First-principles data

When NiIn2 [I4/mcm] (on the lattice of IrIn2) is calculated with PBEsol, the avg. NN distance rNN is 2.743 Å and the ⟨dNN⟩ (Ni site, 10-fold coordination) is 2.766 Å.

We ran r²SCAN on Ga2O3 [Pnnm] (on the lattice of Al2O3) and found that its avg. NN distance rNN is 1.786 Å and its ⟨dNN⟩ (Ga site, 4-fold coordination) is 1.835 Å.

When Al2Ir [Pmmm] (on the lattice of Al2Cu) is calculated with PBEsol, the avg. NN distance rNN is 2.609 Å and the ⟨dNN⟩ (Ir site, 12-fold coordination) is 2.696 Å.

When Hf2NiAu [P4mm] (on the lattice of Ti2NiAu) is calculated with r²SCAN, the avg. NN distance rNN is 2.626 Å and the ⟨dNN⟩ (Hf site, 14-fold coordination) is 2.912 Å.

When Ag2NaInBr4 [P2/m] (on the lattice of K2NaInBr4) is calculated with HSE06, the avg. NN distance rNN is 3.051 Å and the ⟨dNN⟩ (Ag site, 6-fold coordination) is 3.156 Å.

We ran r²SCAN on ScPtCuZn [I-4m2] (on the lattice of ScPtPdZn) and found that its avg. NN distance rNN is 2.761 Å and its ⟨dNN⟩ (Cu site, 12-fold coordination) is 2.813 Å.

When CdI2-type GeI2 [P-3m1] (+1.5% biaxial strain in the (0001) plane, other dimensions held) is calculated with r2SCAN+rVV10, the avg. NN distance rNN is 3.017 Å, the distance from germanium to the closest atom in its first coordination shell is 3.017 Å and the maximum distance from Ge to its first-shell neighbors is 3.017 Å.

We ran r²SCAN on VMoSi4 [C2/m] (on the lattice of TaMoSi4) and found that its avg. NN distance rNN is 2.620 Å and its ⟨dNN⟩ (V site, 10-fold coordination) is 2.630 Å.

We ran r²SCAN on WPtCu [P-6m2] (on the lattice of NbPtCu) and found that its avg. NN distance rNN is 2.580 Å and its ⟨dNN⟩ (W site, 14-fold coordination) is 2.835 Å.

We ran r²SCAN on Os3As2 [P-3m1] (+4.5% shear strain between [0001] and [11-20]) and found that its avg. NN distance rNN is 2.428 Å, its distance from arsenic to the closest atom in its first coordination shell is 2.389 Å and its maximum distance from As to its first-shell neighbors is 2.669 Å.

We ran r²SCAN on LuCu2 [Fd-3m] (on the lattice of LuIr2) and found that its avg. NN distance rNN is 2.790 Å and its ⟨dNN⟩ (Cu site, 6-fold coordination) is 2.639 Å.

When 3R-WS2 [R3m] (+3% shear strain between [1-100] and [11-20]) is calculated with r2SCAN+D3(BJ), the avg. NN distance rNN is 2.393 Å, the distance from tungsten to the closest atom in its first coordination shell is 2.393 Å and the maximum distance from W to its first-shell neighbors is 2.417 Å.

When CdHgZn2S4 [P-42m] (+1.8% shear strain between [110] and [001]) is calculated with HSE06, the avg. NN distance rNN is 2.408 Å, the distance from sulfur to the closest atom in its first coordination shell is 2.364 Å and the maximum distance from S to its first-shell neighbors is 2.548 Å.

We ran r²SCAN on Pb3Ge5 [Amm2] (on the lattice of Sn3Ge5) and found that its avg. NN distance rNN is 2.541 Å and its ⟨dNN⟩ (Pb site, 4-fold coordination) is 2.708 Å.

When WAlO4 [Cmmm] (+2% biaxial strain in the (001) plane, other dimensions held) is calculated with r²SCAN, the avg. NN distance rNN is 1.930 Å, the distance from aluminum to the closest atom in its first coordination shell is 1.917 Å and the maximum distance from Al to its first-shell neighbors is 1.947 Å.

We ran r²SCAN on LaAlGe [P6/mmm] (on the lattice of LaGaGe) and found that its avg. NN distance rNN is 2.761 Å and its ⟨dNN⟩ (Al site, 3-fold coordination) is 2.503 Å.

When La3Sb2Te [P-3m1] (on the lattice of Y3Sb2Te) is calculated with r²SCAN, the avg. NN distance rNN is 3.086 Å and the ⟨dNN⟩ (La site, 6-fold coordination) is 3.100 Å.

When CaBi2SnO6 [R3] (+1% uniaxial strain along [11-20], other dimensions held) is calculated with r²SCAN, the avg. NN distance rNN is 2.139 Å, the distance from bismuth to the closest atom in its first coordination shell is 2.224 Å and the maximum distance from Bi to its first-shell neighbors is 2.658 Å.

When PdCuSb2 [P-3m1] (on the lattice of PdAuSb2) is calculated with r²SCAN, the avg. NN distance rNN is 2.796 Å and the ⟨dNN⟩ (Cu site, 8-fold coordination) is 2.861 Å.

We ran r²SCAN on Sr2Ta2O7 [Cmcm] (+1.12% shear strain between [100] and [001]) and found that its avg. NN distance rNN is 2.041 Å, its distance from strontium to the closest atom in its first coordination shell is 2.475 Å and its maximum distance from Sr to its first-shell neighbors is 2.856 Å.

We ran r²SCAN on AgZnAsO4 [I-4] (+1.5% biaxial strain in the (001) plane, other dimensions held) and found that its avg. NN distance rNN is 1.838 Å.

When Sn6S2Se3Te [C2/m] (on the lattice of Pb6S2Se3Te) is calculated with PBEsol, the avg. NN distance rNN is 2.894 Å and the ⟨dNN⟩ (Sn site, 6-fold coordination) is 3.055 Å.

We ran HSE06 on BeCu2BrCl3 [Cm] (-2.4% biaxial strain in the (010) plane, other dimensions held) and found that its avg. NN distance rNN is 2.128 Å, its distance from beryllium to the closest atom in its first coordination shell is 2.010 Å and its maximum distance from Be to its first-shell neighbors is 2.189 Å.

We ran r²SCAN on Mg2GeO4 [Fd-3m] (+3.6% uniaxial strain along [001], other dimensions held) and found that its avg. NN distance rNN is 1.877 Å, its distance from magnesium to the closest atom in its first coordination shell is 2.069 Å and its maximum distance from Mg to its first-shell neighbors is 2.129 Å.